Calculated properties

formula; symmetry; method; average volume per atom [Å³/atom]
BiSb3W2O12; Cm; PET-OMAD-S (machine-learned potential); 13.7